Q: What does PBEsol give for P-site As (As_P) (next to 6 Mn and 3 Ni) in MnNiP (manganese nickel phosphide) (P-62m) (1/9 substitution)?
A: The substitutional energy is 1.10 eV.

Q: What does PBE give for Si-site Ga (Ga_Si) in SiGe (P-3m1) (1/18 substitution)?
A: The cell parameter a is 3.951 Å, the length of lattice vector c is 6.559 Å, the doped-site bond distance d_avg, averaged over the 4 nearest neighbours is 2.447 Å and the change in cell volume per atom is 0.479 %.

Q: What does WC give for the (11-20) surface plane of CdSiN2 (R3m) (film 9.4 angstroms in thickness)?
A: The computed smallest valence-to-conduction band gap at the same k-point is 0.416 eV.

Q: What does PBEsol give for wurtzite InAs (P63mc)?
A: The cell parameter a is 4.295 Å, the length of lattice vector c is 7.058 Å, the calculated density is 5.589 g cm⁻³, the average nearest-neighbor distance is 2.634 Å and the minimum distance between any two atoms is 2.634 Å.
Experiment gives InAs (P63mc) a = 4.274 Å (wurtzite). Experiment gives InAs (phase not stated) a density of 5.67 g/cm³ (single crystal, 4 K).

Q: What does LDA give for a 2D sheet of NbSnS4 (niobium tin sulfide) (P2/m) (2L)?
A: The density of states N(E) averaged over approximately EF ± 0.2 eV is 0.422 states/eV per atom.

Q: What does AM05 give for GeSb2Se4 (R3m)?
A: The computed E_gap is 0.23 eV.

Task: estimate the PBE+D3(BJ) result for a 2D sheet of PbZnTe2 (lead zinc telluride) (P63mc) (number of layers: 1).
Answer: computed smallest valence-to-conduction band gap at the same k-point 1.496 eV

Task: estimate the PBE result for the (010) surface plane of MoPt2-type Pt2V (Immm) (film 3.8 angstroms in thickness).
Answer: density of states N(E) averaged over approximately EF ± 0.2 eV 1.789 states/eV per atom

Task: estimate the PBEsol result for the (110) surface plane of inverse Heusler RuMn2Si (film 6.1 angstroms in thickness) (remark: doubtful).
Answer: density of states N(E) averaged over approximately EF ± 0.2 eV 0.947 states/eV per atom, spin polarization ratio near the Fermi energy -1.46 % and maximum site-projected spin moment 2.724 Bohr magnetons

Task: estimate the PBE result for a neutral vacancy on the N sublattice (V_N) (site 1 of 4) in α-Ge3N4 (28 atoms/cell) (remark: doubtful).
Answer: total spin magnetic moment of the cell 0.499 Bohr magnetons and maximum site-projected spin moment 0.097 Bohr magnetons

Task: estimate the LDA result for the (110) surface plane of AgCuAl2 intermetallic (P4mm) (film 6.0 angstroms in thickness).
Answer: work function 4.60 eV

Q: What does r2SCAN give for GaAl5 intermetallic (C2/m)?
A: The density of states N(E) averaged over approximately EF ± 0.2 eV is 0.378 states/eV per atom.

Task: estimate the PBE result for a neutral Ga-on-As antisite defect (Ga_As) in AlGa3N3As (P3m1) (vs. pure elements, 32 atoms/cell).
Answer: formation energy -0.41 eV

Q: What does PBEsol give for the (110) surface of NaI (Fm-3m) (6.8 Å film)?
A: The ionisation energy is 5.43 eV.
When NaI (Fm-3m) is measured, the ionisation energy is 7.26 eV (photoelectric threshold).

Q: What does SevenNet-l3i5 (machine-learned potential) give for PtCo3Al4 intermetallic (P4/mmm)?
A: The volume per atom is 12.3 A^3/atom.

Task: estimate the PBE result for the (010) surface of BiVN2F2 (Cmmm) (7.5 Å film).
Answer: average nearest-neighbor distance 2.006 Å, separation of the film's two opposite outermost atomic planes 7.176 Å and minimum distance between any two atoms 1.837 Å